Calculated properties

A sheet of BiSbTe3 [C2/m] (2 layers) was studied in PBE+D3(BJ), where its energy of cleavage equals 0.46 J/m2.
BiSb5Te9 [Cm] was studied in HSEsol, where its calculated electronic band gap equals 0.38 eV.
Within DFT-PBEsol, v_Sb^{×} in AsGa2Sb [#115] (32-atom supercell, referenced to the pure elements) (remark: doubtful) is found to have an E_form of 2.52 eV.
A (001) slab of beta-molybdenum monoboride [#63] (slab thickness = 9.2 Å) was studied in DFT (LDA), where its surface energy per unit area equals 4.11 J/m2.
CdTe2Zn [#115] was studied in WC (remark: doubtful: it includes the strain energy of another functional's geometry), where its ΔE_mix vs. F-43m CdTe and F-43m ZnTe equals 10.73 meV per atom.
A (110) slab of Cu (copper) (thickness t ≈ 9 Å) was studied in DFT (LDA), where its DOS within ~0.2 eV of EF equals 0.283 states/eV per atom.
A (11-20) slab of δ1-molybdenum mononitride (slab thickness = 8.6 Å) was studied in DFT (LDA) (remark: doubtful: it includes the strain energy of another functional's geometry), where its surface energy per unit area equals 2.43 J/m2.
Al3GaN3P [#156] was studied in DFT-PBE, where its elastic Debye temperature θD equals 633.2 K.
Nb_Ti in Cl8HfTi [#3] (1 of 4 replaced) was studied in r²SCAN+rVV10, where its total magnetization of the cell equals 1 μB and its maximum site-projected spin moment equals 0.557 μB.
Within DFT-PBEsol, the (11-20) surface of AlBN2 [P3m1] (7.1 Å film) is found to have a mean nearest-neighbor separation of 1.592 Å, a distance between the top and bottom atomic planes of the slab of 5.992 Å and a min. internuclear distance of 1.437 Å.
A (11-20) slab of hexagonal-diamond germanium (slab thickness 4.0 Å, H-passivated) was studied in DFT-PBE, where its EA equals 2.40 eV.
Within MACE-MPA-0 (machine-learned potential), AsGa6P5 [#5] is found to have an E_form of -0.42 eV per atom.